Computed values

amorphous oxide of Ga and Zn in the atomic ratio 2:1, O atom (bonded to 3 Ga; to 3 Ga and 1 Zn without the defect; 2.99 Å from the defect) at interstitial H (charge -1; as a hydroxyl; nearest metals Zn at 2.4 Å, Zn at 2.5 Å, Zn at 2.6 Å, Zn at 2.8 Å and Ga at 2.8 Å) by DFT (r2SCAN) (remark: such values missed their lab check; a learned potential made the glass; metals trap two of the electrons, and in HSE06 such forms are almost never as stable as charge +1; includes a lasting rearrangement of the glass) => NQCC C_Q for ¹⁷O 3.82 MHz, asymmetry parameter η of the electric field gradient tensor 0.31
non-crystalline In–Ga–Zn oxide with [In]:[Ga]:[Zn] = 2:1:2, O atom (bonded to 3 In; 3.40 Å from the defect) at an O vacancy holding one H (charge +1; as H on metal; the missing O was bonded to 3 In and 1 Ga; nearest metals Ga at 1.9 Å, In at 2.2 Å, In at 2.4 Å, In at 2.5 Å and Ga at 3.4 Å) by DFT (r2SCAN) (remark: such values missed their lab check; a learned potential made the glass) => NQCC C_Q for ¹⁷O 5.52 MHz, asymmetry parameter η of the electric field gradient tensor 0.15
amorphous oxide of In and Zn in the atomic ratio 1:5, O atom (bonded to 1 In and 3 Zn; 3.20 Å from the defect) at interstitial H (charge -1; as a hydroxyl; nearest metals Zn at 2.3 Å, Zn at 2.3 Å, Zn at 2.6 Å, Zn at 2.7 Å and Zn at 2.9 Å) by HSE06 on r²SCAN geometries (remark: such values missed their lab check; a learned potential made the glass; it may ionize in a larger cell; metals trap two of the electrons, and in HSE06 such forms are almost never as stable as charge +1) => NQCC C_Q for ¹⁷O -3.02 MHz
InGaZnO4 in a low-density amorphous state at 4.75 g/cm³, O atom (bonded to 3 In at 2.02 to 2.12 Å), defect-free, quenched sample 3 by DFT (r2SCAN) (remark: such values missed their lab check; a learned potential made the glass) => NQCC C_Q for ¹⁷O 3.73 MHz, asymmetry parameter η of the electric field gradient tensor 0.66
non-crystalline In–Ga–Zn oxide with [In]:[Ga]:[Zn] = 4:2:3, O atom (bonded to 2 In and 2 Zn at 1.96 to 2.21 Å), defect-free, quenched sample 4 by LAK on r²SCAN geometries (remark: such values missed their lab check; a learned potential made the glass) => NQCC C_Q for ¹⁷O 2.50 MHz
amorphous In-Ga-Zn oxide (In:Ga:Zn = 10:1:1), O atom (bonded to 4 In; 3.34 Å from the defect) at an O vacancy holding two H (charge 0; as two H on metals; the missing O was bonded to 4 In; nearest metals In at 2.1 Å, In at 2.2 Å, In at 2.3 Å, In at 2.3 Å and In at 3.4 Å) by HSE06 on r²SCAN geometries (remark: such values missed their lab check; a learned potential made the glass) => NQCC C_Q for ¹⁷O -2.63 MHz
amorphous oxide of Ga and Zn in the atomic ratio 5:1, O atom (bonded to 4 Ga; to 3 Ga without the defect; 2.63 Å from the defect) at an O vacancy holding one H (charge +1; as H on metal; the missing O was bonded to 3 Ga; nearest metals Ga at 1.7 Å, Ga at 1.8 Å, Ga at 2.2 Å, Ga at 3.5 Å and Ga at 3.5 Å) by DFT (r2SCAN) (remark: such values missed their lab check; a learned potential made the glass) => NQCC C_Q for ¹⁷O 2.93 MHz, asymmetry parameter η of the electric field gradient tensor 0.51
amorphous In-Zn oxide (In:Zn = 1:3), O atom (bonded to 1 In and 3 Zn at 1.96 to 2.14 Å), defect-free, quenched sample 2 by r²SCAN with semicore states (remark: such values missed their lab check; a learned potential made the glass) => NQCC C_Q for ¹⁷O -1.35 MHz
non-crystalline In–Ga–Zn oxide with [In]:[Ga]:[Zn] = 1:1:2, O atom (bonded to 3 In and 1 Zn; 3.00 Å from the defect) at an O vacancy (charge 0; the missing O was bonded to 3 In and 1 Zn; nearest metals In at 1.8 Å, Zn at 1.8 Å, In at 2.2 Å, In at 2.9 Å and Zn at 3.7 Å) by LAK on r²SCAN geometries (remark: such values missed their lab check; a learned potential made the glass) => NQCC C_Q for ¹⁷O -1.53 MHz
amorphous oxide of In and Ga in the atomic ratio 1:1, O atom (bonded to 3 In and 1 Ga; 2.51 Å from the defect) at an O vacancy (charge 0; the missing O was bonded to 3 In; nearest metals In at 1.7 Å, In at 1.9 Å, In at 2.6 Å, Ga at 3.4 Å and Ga at 3.5 Å) by HSE06 on r²SCAN geometries (remark: such values missed their lab check; a learned potential made the glass) => NQCC C_Q for ¹⁷O -2.27 MHz
non-crystalline In–Ga–Zn oxide with [In]:[Ga]:[Zn] = 1:3:2, O atom (bonded to 2 Ga and 1 Zn; 3.10 Å from the defect) at an O vacancy (charge +2; the missing O was bonded to 2 Ga and 1 Zn; nearest metals Ga at 2.3 Å, Zn at 2.7 Å, Ga at 3.2 Å, Ga at 3.4 Å and Zn at 3.5 Å) by LAK on r²SCAN geometries (remark: such values missed their lab check; a learned potential made the glass) => NQCC C_Q for ¹⁷O -4.12 MHz
amorphous In-Ga-Zn oxide (In:Ga:Zn = 3:1:2), O atom (bonded to 2 In and 2 Zn; 2.97 Å from the defect) at interstitial H (charge -1; as a hydroxyl; nearest metals Zn at 2.3 Å, Zn at 2.5 Å, In at 2.6 Å, In at 2.6 Å and In at 2.9 Å) by HSE06 on r²SCAN geometries (remark: such values missed their lab check; a learned potential made the glass; it may ionize in a larger cell; metals trap two of the electrons, and in HSE06 such forms are almost never as stable as charge +1; the sign means little, as η is near 1) => NQCC C_Q for ¹⁷O 2.56 MHz
non-crystalline In–Ga–Zn oxide with [In]:[Ga]:[Zn] = 5:1:3, O atom (bonded to 1 In, 1 Ga and 2 Zn; 3.17 Å from the defect) at interstitial H (charge +1; as a hydroxyl; nearest metals Zn at 2.2 Å, Ga at 2.5 Å, In at 2.7 Å, In at 2.7 Å and In at 2.7 Å) by HSE06 on r²SCAN geometries (remark: such values missed their lab check; a learned potential made the glass; the structure isn't a minimum in HSE06) => NQCC C_Q for ¹⁷O 3.15 MHz
non-crystalline In–Ga–Zn oxide with [In]:[Ga]:[Zn] = 3:2:1, O atom (bonded to 2 Ga and 1 Zn; 3.59 Å from the defect) at interstitial H (charge +1; as a hydroxyl; nearest metals Ga at 2.4 Å, In at 2.6 Å, Zn at 2.6 Å, Ga at 2.8 Å and In at 3.1 Å) by DFT (r2SCAN) (remark: such values missed their lab check; a learned potential made the glass) => NQCC C_Q for ¹⁷O 4.27 MHz, asymmetry parameter η of the electric field gradient tensor 0.81
amorphous In-Ga oxide (In:Ga = 3:1), O atom (bonded to 3 In and 1 Ga; 3.46 Å from the defect) at interstitial H (charge +1; as a hydroxyl; nearest metals In at 2.6 Å, In at 2.7 Å, In at 2.8 Å, In at 2.9 Å and In at 3.0 Å) by DFT (r2SCAN) (remark: such values missed their lab check; a learned potential made the glass; includes a lasting rearrangement of the glass) => NQCC C_Q for ¹⁷O 1.73 MHz, asymmetry parameter η of the electric field gradient tensor 0.65
amorphous In-Ga-Zn oxide (In:Ga:Zn = 2:3:1), O atom (bonded to 1 In and 2 Ga at 1.83 to 2.15 Å), defect-free, quenched sample 1 by r²SCAN with semicore states (remark: such values missed their lab check; a learned potential made the glass) => NQCC C_Q for ¹⁷O 5.39 MHz
amorphous In-Ga-Zn oxide (In:Ga:Zn = 2:2:1), O atom (bonded to 1 In, 1 Ga and 1 Zn at 1.83 to 2.19 Å), defect-free, quenched sample 1 by r²SCAN with semicore states (remark: such values missed their lab check; a learned potential made the glass; the sign means little, as η is near 1) => NQCC C_Q for ¹⁷O 5.21 MHz
amorphous In-Ga-Zn oxide (In:Ga:Zn = 1:3:6), O atom (bonded to 1 Ga and 2 Zn; 3.24 Å from the defect) at an O vacancy (charge +2; the missing O was bonded to 1 In, 2 Ga and 1 Zn; nearest metals Zn at 2.3 Å, In at 2.6 Å, Ga at 2.8 Å, Ga at 2.9 Å and Ga at 3.1 Å) by HSE06 on r²SCAN geometries (remark: such values missed their lab check; a learned potential made the glass) => NQCC C_Q for ¹⁷O 4.77 MHz
amorphous oxide of In and Ga in the atomic ratio 2:1, O atom (of a hydroxyl; neighbours In at 2.08 Å (which has 6 O), In at 2.18 Å (5 O); H at 0.995 Å; 1.0 Å from the defect) at interstitial H (charge -1; as a hydroxyl; nearest metals In at 2.5 Å, Ga at 2.5 Å, In at 2.6 Å, In at 2.6 Å and In at 2.9 Å) by HSE06 on r²SCAN geometries (remark: such values missed their lab check; a learned potential made the glass; it may ionize in a larger cell; metals trap two of the electrons, and in HSE06 such forms are almost never as stable as charge +1; includes a lasting rearrangement of the glass) => NQCC C_Q for ¹⁷O -4.10 MHz, asymmetry parameter η of the electric field gradient tensor 0.78
amorphous In-Ga-Zn oxide (In:Ga:Zn = 5:1:6), O atom (bonded to 3 In and 1 Zn; 3.56 Å from the defect) at interstitial H (charge -1; as a hydroxyl; nearest metals In at 2.6 Å, In at 2.7 Å, In at 2.7 Å, Zn at 2.8 Å and Ga at 2.9 Å) by DFT (r2SCAN) (remark: such values missed their lab check; a learned potential made the glass; metals trap two of the electrons, and in HSE06 such forms are almost never as stable as charge +1; includes a lasting rearrangement of the glass) => NQCC C_Q for ¹⁷O 1.73 MHz, asymmetry parameter η of the electric field gradient tensor 0.38
amorphous oxide of Ga and Zn in the atomic ratio 1:5, O atom (neighbours Zn at 1.93 Å (which has 4 O), Zn at 1.95 Å (3 O), Ga at 1.96 Å (4 O), Zn at 1.97 Å (4 O); 2.86 Å from the defect) at an O vacancy (charge +2; the missing O was bonded to 4 Zn; nearest metals Zn at 2.4 Å, Zn at 2.5 Å, Zn at 2.5 Å, Zn at 2.7 Å and Zn at 3.6 Å) by DFT (r2SCAN) (remark: such values missed their lab check; a learned potential made the glass) => NQCC C_Q for ¹⁷O 2.34 MHz, asymmetry parameter η of the electric field gradient tensor 0.41
non-crystalline In–Ga–Zn oxide with [In]:[Ga]:[Zn] = 2:1:1, O atom (bonded to 3 In and 1 Zn; 2.39 Å from the defect) at an O vacancy (charge +2; the missing O was bonded to 3 In and 1 Zn; nearest metals In at 2.2 Å, In at 2.6 Å, Zn at 2.7 Å, In at 2.7 Å and In at 3.3 Å) by LAK on r²SCAN geometries (remark: such values missed their lab check; a learned potential made the glass; includes a lasting rearrangement of the glass) => NQCC C_Q for ¹⁷O -3.40 MHz
amorphous oxide of In and Zn in the atomic ratio 1:2, O atom (bonded to 3 In; 3.92 Å from the defect) at interstitial H (charge -1; as a hydroxyl; nearest metals Zn at 2.5 Å, Zn at 2.5 Å, Zn at 2.7 Å, In at 2.9 Å and Zn at 3.1 Å) by DFT (r2SCAN) (remark: such values missed their lab check; a learned potential made the glass; it may ionize in a larger cell; metals trap two of the electrons, and in HSE06 such forms are almost never as stable as charge +1; includes a lasting rearrangement of the glass) => NQCC C_Q for ¹⁷O 5.30 MHz, asymmetry parameter η of the electric field gradient tensor 0.11
amorphous In2O3, O atom (bonded to 3 In; 2.73 Å from the defect) at an O vacancy holding two H (charge +2; as one H on metal and a hydroxyl; the missing O was bonded to 4 In; nearest metals In at 1.9 Å, In at 2.2 Å, In at 2.3 Å, In at 2.5 Å and In at 3.7 Å) by LAK on r²SCAN geometries (remark: such values missed their lab check; a learned potential made the glass) => NQCC C_Q for ¹⁷O 4.01 MHz